According to r²SCAN+rVV10, a Mo atom (bonded to 6 C) of intact adsorbed Mo(CO)6 on amorphous HfO2 with 6.7 F per nm² (coverage 0.84 per nm²) (remark: one small patch, and a learned potential made the glass; the surface is metastable, as it has a lower form) has a shortest bond length Mo-C of 2.00 Å, a longest bond length Mo-C of 2.09 Å and a height above the adsorbate-free surface's top heavy atom of 1.7 Å.